First-principles data

Crystal	Space group	Method	Remark	Result
HfMn4B2	Cmmm	DFT-r2SCAN	-	largest spin moment within a sphere 2.86 μB
Na4BeH6	Cc	DFT-r2SCAN	-	mean Bader basin volume (Na) 10.7 Å³; mean Bader basin volume (Be) 2.2 Å³; mean Bader basin volume (H) 18.3 Å³
ordered Hf0.625Zr0.375	Pmm2	DFT-r2SCAN	-	electrons per atom (filled shells, Hf 5d) 3.0; band centre from the Fermi level (filled shells, Hf 5d) -1.74 eV; electrons per atom (filled shells, Zr 4d) 3.1; band centre from the Fermi level (filled shells, Zr 4d) -1.63 eV
Ni13Al2	P-1	DFT-r2SCAN	-	plasma frequency 4.66 eV; rms Fermi velocity 3.03 ×10⁵ m/s; resistivity times mean free path 10.0 ×10⁻¹⁶ Ω m²; lowest plasma frequency 4.47 eV; highest plasma frequency 4.85 eV; resistivity times mean free path along best axis 8.88 ×10⁻¹⁶ Ω m²
CuAuSb	P4/nmm	DFT-r2SCAN	-	nearest neighbours (Cu–Au) 2.70 Å; nearest neighbours (Cu–Sb) 2.79 Å
La4CoAg2	C2/m	DFT-r2SCAN	-	shear modulus 11.3 GPa; Young's modulus 30.5 GPa; Poisson ratio 0.35; density 6.81 g/cm³; hydrostatic bulk modulus 27.2 GPa; universal anisotropy index 6.2
Tl2ZnSnCl6	P1	r2SCAN+rVV10	-	electron density of states mass 1.5 m_e; effective density of conduction states at 300 K 4.6e+19 per cm³; distance to the next conduction band 0.53 eV; hole mass 1.2 m_e; hole density of states mass 2.4 m_e; effective density of valence states at 300 K 9.1e+19 per cm³
C8H12O4	P-1	r2SCAN + SOC	-	valence spin splitting 0.00 meV; valence spin splitting coefficient α 0.00 eV Å; conduction spin splitting 0.00 meV; conduction spin splitting coefficient α 0.00 eV Å
cubic Laves phase TaCo2	-	DFT-r2SCAN	-	wavelength (dip in reflectance) 500 nm; reflectance (dip in reflectance) 55 %
La3AsNS	P21/m	r2SCAN+rVV10	-	electrons per atom (filled shells, La 5d) 1.7; band centre from the Fermi level (filled shells, La 5d) -2.98 eV; electrons per atom (filled shells, La 4f) 0.2; band centre from the Fermi level (filled shells, La 4f) -2.43 eV; electrons per atom (filled shells, As 4s) 1.5; band centre from the Fermi level (filled shells, As 4s) -10.34 eV
C16H20N4O4	P-1	r2SCAN+rVV10 shifted to the HSE06 gap	-	onset of direct absorption at 1 per μm 4.41 eV; theoretical onset above band gap 0.04 eV; onset of direct absorption at 10 per μm 4.44 eV; direct absorption at 589 nm 0.00 per μm; efficiency of an ideal solar cell 0.5 μm thick by direct absorption 0.0 %
FrGeCl3	R3m	r2SCAN+rVV10	-	nearest neighbours (Ge–Cl) 2.38 Å; nearest neighbours (Fr–Cl) 3.81 Å
TiCr6P4	P-6m2	DFT-r2SCAN	metallic, and in good metals electrons carry most of the heat	bulk over shear modulus 1.45; longitudinal sound speed 6.91 km/s; transverse sound speed 4.15 km/s; mean sound speed 4.59 km/s; Debye temperature 586 K; minimum lattice thermal conductivity 1.6 W/(m K)
PdInSn2	P21/m	DFT-r2SCAN	-	quadrupole coupling size (In) 167 MHz; highest NQR line (In) 25.6 MHz; field gradient Vzz (Sn) -5.71 ×10²¹ V/m²; field gradient's asymmetry (Sn) 0.96
Na2CuBe2O4	C2/m	r2SCAN shifted to the HSE06 gap	-	onset of direct absorption at 1 per μm 3.84 eV; theoretical onset above band gap 0.10 eV; onset of direct absorption at 10 per μm 3.90 eV; direct absorption at 589 nm 0.00 per μm; efficiency of an ideal solar cell 0.5 μm thick by direct absorption 0.2 %
Zr6AgTe2	P-62m	DFT-r2SCAN	-	energy of formation -0.49 eV per atom